compound & functional & remark & electronic reaction energy ΔE$_r$ [eV] & reaction free energy ΔG(T = 200 °C, p$_i$ = 1 bar for each gas) [eV] & reaction free energy ΔG(T = 300 °C, p$_i$ = 1 bar for each gas) [eV] & reaction free energy ΔG(T = 400 °C, p$_i$ = 1 bar for each gas) [eV] \\
\hline
reaction NiCp(NO)(g) + 1/3 Si3H8(g) → NiSi(s) + 2/3 CpH(g) + 1/6 CH2CHCCH(g) + CO(g) + NH3(g) & RPBE//rev-vdW-DF2 & this method missed its lab check, putting depositions too far uphill & -2.36 & -3.27 & -3.49 & -3.70 \\